Simulation summary

Within RPA@r²SCAN, orthorhombic NbMo [Imma] is found to have an energy relative to the CsCl type structure of 7.62 meV/atom.
hexagonal FeSi [P63/mmc] was studied in SCAN (remark: doubtful: it includes the strain energy of another functional's geometry), where its energy relative to the CsCl type structure equals 770.5 meV/atom.
CsBr [P63/mmc] (started as P63/mmc) was studied in WC (remark: doubtful: it includes the strain energy of another functional's geometry), where its energy relative to the CsCl type structure equals 7.91 meV/atom.
Within LDA, tetragonal BaZn [P4/mmm] (remark: doubtful: it includes the strain energy of another functional's geometry) is found to have an energy relative to the CsCl type structure of -0.16 meV/atom.